{"compound": "zinc-blende AlP", "space_group": "F-43m", "system": "interstitial Cu, charge +1", "method": "DFT-r2SCAN", "Cu self-force constant (same in all directions) [eV/Å²]": 3.0}
{"compound": "alpha-Al2O3", "system": "point defect Cu_Al, neutral charge state, spin magnetic moment 2 μ_B", "method": "DFT-PBEsol", "smallest eigenvalue of the on-site force-constant matrix of Cu [eV/Å²]": 18.1, "intermediate principal value of the onsite force-constant tensor Φ_ii of the copper atom [eV/Å²]": 21.2, "Cu self-force constant along the stiffest principal axis [eV/Å²]": 21.2}
{"compound": "cubic BN", "system": "copper dopant on a boron site, charge state -2", "method": "DFT-r2SCAN", "Cu self-force constant (same in all directions) [eV/Å²]": 23.9}
{"compound": "4H-SiC", "system": "point defect Cu_C, polytype 4H, quasicubic carbon lattice site, charge-neutral with 3 unpaired electrons", "method": "DFT-PBEsol", "remark": "its small supercell probably lowers the symmetry; from a small supercell, whose images affect the defect strongly", "smallest eigenvalue of the on-site force-constant matrix of Cu [eV/Å²]": 17.5, "intermediate principal value of the onsite force-constant tensor Φ_ii of the copper atom [eV/Å²]": 17.7, "Cu self-force constant along the stiffest principal axis [eV/Å²]": 17.8}